Simulation summary

GdMgCo4 (F-43m) by DFT (r2SCAN) -> net magnetic moment μ 0.27 μB per atom
RbSbTeO6 (Imma) by DFT-PBE -> net magnetic moment μ 0.00 μB per atom
RbCuSb2Te4 (Cmcm) by r2SCAN+rVV10 -> net magnetic moment μ 0.00 μB per atom
Na2CrReO6 (Fm-3m) by r2SCAN+U -> net magnetic moment μ 0.00 μB per atom
MoSCl (F-43m) by HSE06+D3 -> net magnetic moment μ 0.00 μB per atom
KY(SO4)2 (C2/m) by hybrid DFT (HSE06) -> net magnetic moment μ 0.00 μB per atom
1T-tantalum diselenide by rev-vdW-DF2 -> net magnetic moment μ 0.00 μB per atom
La2VTcO6 (P2_1/c) by DFT (r2SCAN) -> net magnetic moment μ 0.00 μB per atom